compound	symmetry	method	heat of formation [eV/atom]
orthorhombic Sn5C4Ge	Imm2, #44	GGA-PBEsol	0.73